Computed values

When the reaction SnCl4(g) + H* → SnCl3* + HCl(g) (exchange with a surface group; the two bonds swap partners) at a surface Si atom that is rebonded to a step on hydrogen-covered silicon (001)-2×1 surface containing rebonded SB steps (4.73 nm² cell) is calculated with r2SCAN+rVV10 (remark: not checked against measurements), the ΔE_ads before reaction (negative if bound) is -0.47 eV and the reaction energy ΔE, separated reactants → separated products is -0.34 eV.

When the etch step (*O)3Ti(OH) + HF(g) → (*O)3TiF + H2O(g) (HF replacing OH; Ti in place of the reacting Si atom) on α-cristobalite SiO2(101) with 4.9 single silanols per nm² (1.63 nm² cell) is calculated with HSE06-D3(BJ)//r2SCAN+rVV10 with a CCSD(T) cluster correction (remark: not checked against measurements; a lower adsorbed state, with the proton already passed, may exist), the energy of adsorption before reaction (negative = favourable) is -0.56 eV.